Formula, Space group, Functional, Remark, Result
Cl4 Gd1 Rb1, "P2/c, No. 13", r2SCAN+rVV10, -, calculated E_gap 3.89 eV
C₇H₃N₂O₆Rb, "C2/c, No. 15", r2SCAN+rVV10, -, minimum carbon–hydrogen bond distance d_min 1.08 Å; minimum oxygen–nitrogen bond distance d_min 1.22 Å; minimum carbon–oxygen bond distance d_min 1.25 Å; C–C nearest-neighbor distance 1.39 Å; minimum rubidium–oxygen bond distance d_min 2.77 Å
Cr1 Na1 O7 P2, "P2₁/c, No. 14", r2SCAN+U, -, me* at 10° from [10−1] 4.4 m₀; me* at 6° from [101] 8.5 m₀; electron effective mass me* along the b direction 9.7 m₀
NpBr₃·6H₂O, "P2/c, No. 13", r2SCAN+rVV10, -, average atomic basin volume of neptunium from Bader analysis 19.0 Å³; average atomic basin volume of oxygen from Bader analysis 17.7 Å³; average atomic basin volume of hydrogen from Bader analysis 2.2 Å³; average atomic basin volume of bromine from Bader analysis 40.3 Å³
rhombohedral ErOF, -, r2SCAN shifted to the HSE06 gap, 4f levels left out, direct absorption onset at α = 1 μm⁻¹ 6.88 eV; calculated E_onset − Eg 0.01 eV; direct absorption onset at α = 10 μm⁻¹ 7.91 eV; 589 nm absorption coefficient due to k-conserving transitions 0.00 per μm; ideal PCE at 0.5 μm absorber thickness (direct transitions only) 0.0 %
C₁₁H₁₁CaNO₇, "P-1, No. 2", r2SCAN+rVV10, -, bulk-to-shear modulus ratio 2.11; longitudinal wave speed cL 4.35 km/s; shear sound velocity 2.35 km/s; average sound speed v_avg 2.62 km/s; Debye temperature (ΘD) 366 K; amorphous limit of the lattice thermal conductivity 1.1 W/(m K)
Ba1 Mg2 Sr2, "Cmcm, No. 63", r2SCAN, -, average net Bader charge per Ba atom 0.85 e; average net Bader charge per Sr atom 0.76 e; average net Bader charge per Mg atom -1.18 e
Ga3 Y2 Zn1, "Fmmm, No. 69", r2SCAN, -, average atomic basin volume of yttrium from Bader analysis 16.5 Å³; average atomic basin volume of zinc from Bader analysis 19.8 Å³; average atomic basin volume of gallium from Bader analysis 22.8 Å³
S5 Sm2 Sn1, "Pbam, No. 55", r2SCAN shifted to the HSE06 gap, -, "real part of the refractive index for E ∥ a at 589 nm 3.29; n (E ∥ b, λ = 589 nm) 3.22; n (E ∥ c, λ = 589 nm) 3.10"
H6 K2 Li1 N3, "P4₂/m, No. 84", r2SCAN, -, energy separation between the two highest valence bands 0.00 eV
K4 La1 O12 Pu3, "I4/mmm, No. 139", r2SCAN, -, effective hole mass parallel to the ab plane 8.8 m₀; c-axis hole effective mass 1.9 m₀
orthorhombic ZnCl₂, -, r2SCAN+rVV10, -, elastic stiffness constant C44 9.9 GPa; elastic stiffness constant C55 6.6 GPa; elastic stiffness constant C66 11.0 GPa
Co1 F4 Na2, "Pbam, No. 55", r2SCAN+U, -, ΔHf -2.73 eV atom⁻¹
N8 Ta1 Ti7, "Fm-3m, No. 225", r2SCAN, -, partial DOS of Ti 3d states at EF per eV and Ti atom 0.70; partial DOS of Ta 5d states at EF per eV and Ta atom 0.44; partial DOS of N 2p states at EF per eV and N atom 0.10
NaFe3(PO4)3, C2/c, r2SCAN+U, -, maximum local spin magnetic moment μ_spin within a sphere 3.99 μ_B; energy change from the most favourable altermagnetic order to the most favourable competing order -2.7 meV per magnetic atom
Ca4 I5 P1, "C2/m, No. 12", r2SCAN+rVV10, -, minimum calcium–phosphorus bond distance d_min 2.84 Å; minimum calcium–iodine bond distance d_min 3.09 Å